| Compound | Symmetry | System | Functional | Remark | Result |
|---|---|---|---|---|---|
| reaction Ru(CH2CHCHCH2)(PhEt)* → Ru(cyclo[C(CHCH3)CHCHCHCHCH])(CH2CHCHCH2)* + H* on Ru(10-11) | - | PhEt: ethylbenzene | harmonic transition-state theory on optB88-vdW//rev-vdW-DF2 | the same calculation in rev-vdW-DF2 missed its lab check on barriers; the barrier may be far too high, as the path may not begin at the reactant's lowest pose | log10 of the forward rate constant in s⁻¹ (200 °C) 5.5; log10 of the forward rate constant in s⁻¹ (300 °C) 6.8; log10 of the forward rate constant in s⁻¹ (400 °C) 7.7; log10 of the reaction probability per collision from the gas (300 °C) 0.0 |
| amorphous In-Zn oxide (In:Zn = 1:5) | - | Zn atom (bonded to 4 O at 1.93 to 1.99 Å), defect-free, quenched sample 1 | r2SCAN | such values missed their lab check; a learned potential made the glass | quadrupole coupling C_Q of ⁶⁷Zn 15.0 MHz; field-gradient asymmetry η 0.82 |
| gas-phase dissociative ionization e⁻ + AlH2(NMe2) → AlH2 + NMe2⁺ + 2 e⁻ | - | - | PBE0-D3(BJ)//ωB97X-D3(BJ) | not checked against measurements; a ground state's spin is unsure; the ion is taken intact, though it has a lower isomer | thermochemical threshold energy at 0 K 12.53 eV |
| Ni(CH₃NC(CH₃)NCH₂) on the Al/Ni-terminated NiAl(110) surface | - | - | rev-vdW-DF2 | this method missed its lab check | formation energy (against Ni(s), CH4(g), NH3(g) and H2(g)) 4.63 eV |
| otherwise H-passivated (110) surface of Ge | - | band of the antisymmetric stretch of H bonded to Ge and Si (one mode per cell) at the reacting site after the step SiH3* → SiH* + H2(g) (at two bonded surface atoms (Ge-SiH3 and Ge-H)), computational cell 1.4 nm² in area | r2SCAN+rVV10 | not checked against measurements; this method's intensities are noisy on Si and Ge, and weak ones by twofold or more; the product may have lower forms | infrared intensity (per cell, field normal to the surface) 29 km/mol |
| amorphous Si3N4 with 4.3 NH2 and 4.3 NH per nm² | - | reaction Mo(CO)6 → Mo(CO)5* + CO at a full inhibitor layer of methanesulfonic acid (bound by MeSO3H + NH2* → CH3SO3* + NH3; 3.4 per nm²), less one molecule per cell,, 1.16 nm² cell | rev-vdW-DF2//r2SCAN+rVV10 | not checked against measurements; its edge-sharing tetrahedra may be unusually reactive; one patch of a glass that a learned potential made; the slab has a lower form | transition-state energy (relative to the separated reactants) 1.01 eV; activation barrier (from the adsorbed state) 1.59 eV; shift of the transition-state energy by the inhibitor (inhibited less uninhibited surface, each at its best site) 0.34 eV; reaction energy (from the separated reactants to the adsorbed products) 0.56 eV; reaction energy (from the separated reactants to the separated products) 0.67 eV |
| In-Ga-Zn oxide (amorphous, 5:1:6 metal atomic ratio) | - | O atom (bonded to 2 In and 2 Zn; 3.23 Å from the defect) at an O vacancy (charge +2; the missing O was bonded to 2 In and 2 Zn; nearest metals In at 2.5 Å, Zn at 2.6 Å, Zn at 2.6 Å, Zn at 2.6 Å and In at 2.7 Å) | LAK on r2SCAN geometries | such values missed their lab check; a learned potential made the glass | quadrupole coupling C_Q of ¹⁷O 3.22 MHz |
| La on Al's site in a stack of amorphous Al2O3 between Mo(110) electrodes with 6.2 more O per nm² | - | 9.1 Å from the electrode's outer plane at interface 2, in the amorphous Al2O3, at a site bonded to 4 O, 8.9×10¹³ per cm² | LAK | one site in one model; the defect moves or rebonds away from this site | charge state at the electrode's Fermi level 0.00 e; number of Bader electrons that the electrode gains from the defect 0.03; Bader charge of the La atom 2.16 e |
| a-Ga-Zn-O (cation ratio Ga:Zn = 1:1) | - | O atom (bonded to 2 Ga and 1 Zn; 3.25 Å from the defect) at interstitial H (charge -1; as a hydroxyl; nearest metals Zn at 2.5 Å, Ga at 2.6 Å, Zn at 2.6 Å, Zn at 2.6 Å and Zn at 2.6 Å) | r2SCAN | such values missed their lab check; a learned potential made the glass; it may ionize in a larger cell; metals trap two of the electrons, and in HSE06 such forms are almost never as stable as charge +1; includes a lasting rearrangement of the glass | quadrupole coupling C_Q of ¹⁷O 4.56 MHz; field-gradient asymmetry η 0.34 |
| SiO₂(101) (α-cristobalite, 4.9 single silanols/nm²) | - | band of the skeletal bend at C bonded to two C and Si (mixed with the C-C stretch of CH bonded to two C; antisymmetric Si-O stretch of O bonded to two Si; one mode per cell) at the reacting site after the step O-H* + SiPh(OMe)3 → O-SiPh(OMe)2* + MeOH, computational cell 1.6 nm² in area | r2SCAN+rVV10 | such values missed their lab check in r2SCAN+rVV10; the product may have lower forms | harmonic wavenumber 1147 cm-1 |
| CaF2 | Fm-3m | P migration by the interstitial mechanism, path: the lowest for long-range travel within one plane, charge -1 | HSE06 | not checked against measurements | migration barrier 0.23 eV |
| the gas-phase dissociative ionization e⁻ + GaF(OH)2 → Ga(OH)2⁺ + F + 2 e⁻ | - | - | r2SCAN-D4//ωB97X-D3(BJ) | not checked against measurements | thermochemical threshold energy at 0 K 13.14 eV |
| layered hexagonal (held flat) ZnO with Mg on 50% of the cation sites, with the dopants confined to every second basal plane | - | stress-free, Zn24Mg24O48 cell | r2SCAN+rVV10 | - | mean Bader charge of Mg 1.74 e; mean Bader charge of Zn 1.29 e; mean Bader charge of O -1.52 e |
| the reaction CH2C(CH)CH2* → CH2CCH2* + CH* on Si-terminated tetragonal WSi2(112) | - | - | harmonic transition-state theory on optB88-vdW//rev-vdW-DF2 | the same calculation in rev-vdW-DF2 missed its lab check on barriers; the surface itself rearranges; the barrier may be too low, as DFT didn't follow the whole path | log10 of the backward rate constant in s⁻¹ (300 °C, per site at unit coverages) 1.3 |
| underdense amorphous InGaZnO₄ of density 5.24 g/cm³ | - | In atom (bonded to 5 O; 3.52 Å from the defect) at an O vacancy holding one H (charge -1; as H on metal; the missing O was bonded to 2 In and 1 Ga; nearest metals Ga at 1.8 Å, In at 2.2 Å, In at 2.5 Å, Ga at 3.2 Å and In at 3.5 Å) | HSE06 on r2SCAN geometries | such values missed their lab check, which had only other elements; a learned potential made the glass; metals trap two of the electrons, and in HSE06 such forms are almost never as stable as charge +1; includes a lasting rearrangement of the glass; the sign means little, as η is near 1 | quadrupole coupling C_Q of ¹¹⁵In 178 MHz |
| the reaction cyclo[CH(SiCl2)CHCHCHCH]* → (Cp)* + SiCl2* on Si-terminated PtSi(011) (axes b < a < c) | - | - | optB88-vdW//rev-vdW-DF2 | not checked against measurements | reaction energy (each species adsorbed separately) 0.71 eV |
| Ti occupying one In site near the interface between (001)-oriented bixbyite In₂O₃ and an amorphous Al₂O₃ overlayer | - | 3.7 Å deep in bixbyite-phase In₂O₃, relative to interface 1 | HSE06 | one site in one model; shallow levels aren't counted | stable charge across the gap of bixbyite In2O3 1 e |
| gas-phase dissociation SnMe3(CH2tBu)⁺ → SnMe2(CH2tBu)⁺ + CH3 | - | - | ωB97M-V//ωB97X-D3(BJ) | not checked against measurements | dissociation energy at 0 K 0.90 eV |
| free-standing (110) film of 7 cation layers cut from zinc blende (F-43m) ZnO | - | Miller indices referred to a 4.5 × 4.5 × 4.5 Å cell, clean surface | HSE06 on r2SCAN+rVV10 geometries | not checked against measurements; the k-mesh can miss a band edge | ionisation energy (mean of both faces) 6.91 eV; electron affinity (mean of both faces) 4.22 eV; calculated band gap (counting any surface states) 2.7 eV |
| polar o-Hf₀.₅Zr₀.₅O₂ with 3.12% of the cations replaced by Mg and 1.56% of the O sites left vacant as compensation | - | film orientation (001), +2% biaxial strain, Zr₁₆Hf₁₅MgO₆₃ simulation cell, one quasi-random structure | LDA | not checked against measurements | calculated band gap (counting any defect levels) 3.6 eV |
| I atom transfer from adsorbed SiClI₂ to the Si-terminated NiSi₂(111) surface, leaving SiClI* | - | - | RPBE//rev-vdW-DF2 | not checked against measurements | reaction energy (each species adsorbed separately) -0.16 eV |
| otherwise Cl-terminated Si(001)-(2×1) | - | reaction SiHCl3(g) → SiCl3* + H* (dissociative adsorption) at the two atoms of one dimer (bare Si and bare Si), simulation box cross-sectional area: 2.36 nm2 | rev-vdW-DF2//r2SCAN+rVV10 | r2SCAN+rVV10 missed its lab check on barriers | activation barrier (from the adsorbed state) 0.73 eV; transition-state energy (relative to the separated reactants) 0.07 eV; reverse barrier 2.13 eV; overall barrier (largest rise from any state to a later one) 0.73 eV |
| a free-standing (10-10) film of 12 cation layers cut from α (corundum, R-3c) Al2O3 | - | indexed on a 4.8 × 4.8 × 13.0 Å cell, with 3 HCl taken up on each face per 62 Å² cell | r2SCAN on r2SCAN+rVV10 geometries | not checked against measurements; sensitive to the arrangement of H | magnitude of the difference between its faces' vacuum levels 0.00 eV |
| MoSi2 | I4/mmm | dissolved Ti, rich limits set by the pure elements or spontaneous vacancies, ignoring other compounds | RPBE on r2SCAN geometries | not checked against measurements; may not be converged with the cell's size; this route is in doubt | equilibrium activation energy of diffusion as an interstitial, from its most stable site (Mo-rich) 6.46 eV; equilibrium activation energy of diffusion as an interstitial, from its most stable site (Si-rich) 7.71 eV |